First-principles data

compound & space group & method & result \\
\hline
trigonal GaSn3I5BrCl3 & #147 & HSE06+D3 & calculated band gap 2.59 eV \\
(132)-oriented orthorhombic Mn5FeCo6 surface & #65 & DFT (r2SCAN) & surface energy σ 2.45 J/m2 \\
hexagonal Nb5NiGe3 & #193 & DFT (r2SCAN) & theoretical density 8.55 g/cc; E_hull (compound itself excluded from the hull) 54 meV/atom; cohesive energy (E_coh) 5.86 eV atom⁻¹; total DOS at the Fermi energy 0.45 per eV per atom \\
double perovskite Ca2GaNbO6 & - & DFT (r2SCAN) & bulk modulus K 182 GPa \\